crystal & symmetry & case & measured & functional & electron affinity (EA) [eV] \\
\hline
(11-20)-oriented rhombohedral SnPbTe$_{2}$ surface & R-3m, rhombohedral & slab thickness = 11.2 Å & - & SCAN & 4.3 \\
(11-20)-oriented trigonal CdNa$_{2}$STe surface & P3m1, trigonal & slab thickness = 9.1 Å & - & LDA & 3.2 \\
(010)-oriented monoclinic LaO$_{2}$ surface & C2/m, monoclinic & slab thickness = 10.2 Å & - & LDA & 1.4 \\
(110)-oriented chalcopyrite GaCuTe$_{2}$ surface & I-42d, tetragonal & slab thickness = 4.2 Å & - & HSE06 & 3.5 \\
(001)-oriented monoclinic Al$_{2}$O$_{3}$ surface & P2$_{1}$/c, monoclinic & slab thickness = 7.5 Å & Al2O3 (amorphous): electron affinity 3 eV & HSE12s & 3.6 \\
cubic Rb3Bi & Fm-3m & (110) surface, 12.6 Å film & - & HISS+SOC & 2.3 \\
(010)-oriented monoclinic AcCN$_{2}$F surface & P2$_{1}$/m, monoclinic & slab thickness = 12.3 Å & - & HISS & 0.9 \\
Mg2Cd2ZnS5 & Imm2 & (100) surface, 8.0 Å film & - & r2SCAN+D3(BJ)-ATM & 3.6 \\
(001)-oriented monoclinic AuRbSeS$_{2}$ surface & C2/c, monoclinic & slab thickness = 13.7 Å & - & MS0 & 3.0 \\
(100)-oriented tetragonal Ba$_{4}$PBiO surface & I4mm, tetragonal & slab thickness = 5.1 Å & - & r2SCAN & 1.2 \\
(001)-oriented monoclinic InKGe$_{2}$O$_{6}$ surface & C2/c, monoclinic & slab thickness = 10.9 Å & - & HSE06 & 3.9 \\
(110)-oriented monoclinic SnK$_{2}$Br$_{4}$ surface & C2/m, monoclinic & slab thickness = 8.1 Å & - & r2SCAN & 2.7 \\